First-principles data

| formula | symmetry | case | theory | frequency of the lowest Γ-point optical mode (negative values denote imaginary frequencies) [cm⁻¹] |
|---|---|---|---|---|
| AgBS2 | C2/c, monoclinic | ε_biax = -3% in the (001) plane, all other strains zero | HSE06+D3 | 33.68 |